Simulation summary

Within HSE06, LuGaZrSn4O13 (space group C2/m) is found to have a calculated least direct gap of 3.66 eV and a density of 6.63 g/cm³.
Within r2SCAN+U, the (001) surface of KCu3O4 (space group P4/mmm) (remark: may be polar) is found to have a surface energy of 0.49 J/m2.
Ca5Ni6Rh6Ga7 (space group R-3m) was studied in r2SCAN, where its formation energy equals -0.55 eV/atom.
Be3BN3 (space group P63mc) was studied in r2SCAN, where its formation energy equals -1.10 eV/atom.
Within RPBE, the (0001) surface of Hf3Cd4B4 (space group R-3m) (remark: on (0001), next to Cd) is found to have an energy of H2's fragments side by side in RPBE of 1.21 eV.
Within G0W0 from r2SCAN, Rb2CaZrO4 (space group Pbcm) is found to have a calculated band gap by G0W0 of 6.30 eV.
LiCa2IBr2ClF (space group P-1) was studied in HSE06, where its calculated least direct gap equals 5.76 eV.
Ni3AuN (space group Pm-3m) was studied in OFR2, where its formation energy equals -0.07 eV/atom.
Within r2SCAN+rVV10, ZnB2O4 (space group R-3) (remark: no self-trapped carrier was found) is found to have an electron self-trapping energy of 0.00 eV.
InVO4 (space group P-1) was studied in HSE06, where its calculated band gap equals 4.79 eV.
The (0001) surface of LaZr3C2N2 (space group R-3m) was studied in r2SCAN, where its work function equals 2.81 eV.
Within r2SCAN+rVV10, against HSE06's band edges, a hydrogen interstitial defect in GaAl2P3 (space group Cmc2_1) is found to have a defect's donor level, below the conduction-band bottom of 1.36 eV, a defect's acceptor level, above the valence-band top of 1.10 eV, a defect's deepest level, from the nearer band edge of 1.10 eV and a formation energy of interstitial H⁺ at the valence-band top of 1.10 eV.
The (110) surface of BaCuGa (space group I4_1md) was studied in r2SCAN, where its work function equals 2.59 eV.
Within r2SCAN, Ti5Fe4Hg2 (space group I4/mmm) is found to have a formation energy of -0.15 eV/atom.
Within r2SCAN, BeGeN2 (space group Pna2_1) is found to have a density of 4.96 g/cm³, an energy above competing phases of -161 meV/atom and a cohesive energy of 5.08 eV/atom.
Within r2SCAN, La2FeIr2 (space group C2/c) is found to have a net magnetic moment of 0.00 μB/atom.